Simulation summary

RhSi in Pnma, #62, vacancy-mediated zinc diffusion, on Si's site, paired with a vacancy of Si, axes b < a < c by DFT (r2SCAN) -> QTAIM (Bader) net atomic charge of Zn at the saddle point 0.35 e, magnetic moment of Zn at the transition state 0 Bohr magnetons, relaxation volume ΔV_rel at the transition state -0.1 Å^3, shortest Zn-Si interatomic distance at the saddle point 2.35 Å, shortest Zn-Rh interatomic distance at the saddle point 2.43 Å
Mo2C in Pbcn, #60, vacancy-mediated zinc diffusion, on Mo's site, paired with a vacancy of Mo, axes a < c < b by DFT (r2SCAN) -> Bader charge on Zn in the most stable configuration 0.62 e, m_Zn, lowest-energy state 0 Bohr magnetons, defect-induced volume change upon relaxation, lowest-energy state -5.3 Å^3, shortest Zn-C distance in the lowest-energy state 2.14 Å
Cu2O in Pn-3m, Zn on Cu's site next to a vacancy of O, charge +1, atom: Zn with 1 O at 1.93 Å and 3 Cu at 2.46 to 2.48 Å, part of the defect by DFT (r2SCAN) -> ground-state q_Bader(Zn) 0.59 e
rutile SnO2(110) bearing terminal and bridging OH at 4.7 and 4.7 nm⁻² respectively, Zn atom (in HOZn; bonded to O, and to 2 O of the surface) of the adsorbed product of the step O-ZnEt* + H2O → O-Zn(OH)* + C2H6 (earlier: ZnEt2 binds at O-H and loses Et as C2H6), coverage 0.78 per nm² by r2SCAN on r2SCAN+rVV10 geometries (remark: the product may have lower forms) -> ground-state partial charge on Zn from Bader analysis 1.26 e, net Bader charge of the core-ionized zinc atom, core-hole charge included 1.87 e, adsorbate Bader electron gain in the core-hole state (overstates charge transfer) 0.28
Pd2Si in P-62m, #189, vacancy-mediated zinc diffusion, on Pd's site, paired with a vacancy of Pd by DFT (r2SCAN) -> Bader charge on Zn in the most stable configuration 0.53 e, m_Zn, lowest-energy state 0 Bohr magnetons, defect-induced volume change upon relaxation, lowest-energy state -1.4 Å^3, shortest Zn-Pd distance in the lowest-energy state 2.65 Å, shortest Zn-Si distance in the lowest-energy state 2.67 Å
Al3Nb in I4/mmm, #139, zinc atom occupying an aluminum lattice site (ZnAl), the lowest of the inequivalent sites by DFT (r2SCAN) -> partial charge on zinc from Bader analysis -0.46 e, magnetic moment on the Zn atom 0 Bohr magnetons, defect relaxation volume 0.0 Å^3, shortest zinc-niobium distance 2.73 Å, shortest zinc-aluminum distance 2.86 Å
bare wurtzite ZnO(10-10), surface Zn atom (bonded to 2 O, and to 2 F of the adsorbate; 0.2 Å above the adsorbate-free surface's top heavy atom) beside intact adsorbed MoF6, coverage 0.75 per nm² by r2SCAN on r2SCAN+rVV10 geometries (remark: at best metastable, as a reacted form is lower; a bond of the surface opens) -> ground-state partial charge on Zn from Bader analysis 1.39 e, net Bader charge of the core-ionized zinc atom, core-hole charge included 1.96 e
Rh in Fm-3m, #225, cleavage through a sheet of Zn on Rh sites in the (111) plane, 4.0 Zn per nm² or 1 per 4 primitive cells of the plane, neutral cell, cut between atomic planes 2.19 Å apart, with Zn in the crystal before cleaving by DFT (r2SCAN) (remark: r2SCAN probably overstates the clean faces' magnetism) -> partial charge on zinc from Bader analysis 0.57 e, shortest zinc-rhodium distance 2.689 Å, out-of-plane expansion at the sheet 0.02 Å